r2SCAN ΔSCF predicts that As on Si's site next to C on O's site in alpha-quartz SiO2 [P3221] (charge -1, atom: C with 1 O at 1.44 Å, 1 Si at 1.77 Å and 1 As at 1.79 Å, part of the defect) (remark: such values missed their lab check) has a core-level C 1s binding-energy shift (relative to C on Si's site at charge 0) of -9.74 eV, an initial-state part of the C 1s shift (relative to C on Si's site at charge 0) of -8.34 eV and a final-state (screening) part of the C 1s shift (relative to C on Si's site at charge 0) of -1.40 eV.